Calculated properties

| Compound | Symmetry | Case | Method | Result |
|---|---|---|---|---|
| MgNiSi | Pnma, orthorhombic | - | TM | near-Fermi-level density of states (DOS, window half-width ≈ 0.4 eV) 0.375 states/eV per atom |
| Ga2BiSbO8 | Cmmm | neutral Bi vacancy, 48-atom cell | r2SCAN meta-GGA | total spin moment ms of the cell 5 μ_B; max. atomic spin moment ms 0.834 μ_B |
| (010)-oriented Sn2Ge3Se4Te surface | Cm, monoclinic | 4.1 Å thick film | r2SCAN meta-GGA | valence band maximum below the vacuum level 5.02 eV |
| Ga2Al3SbP4 | Cm, monoclinic | - | MACE-MPA-0 (machine-learned potential) | polycrystalline shear modulus in the Voigt-Reuss-Hill approximation 38.84 GPa; E_Hill 100.5 GPa; Γ-point frequency of the computational cell's topmost phonon branch 412.0 cm-1; ΔE_mix vs. Cm Ga2Al3Sb5 and Cm Ga2Al3P5 12.46 meV per atom; ν (Hill average) 0.294; theoretical Vickers hardness (Hv, empirical model) 5.865 GPa |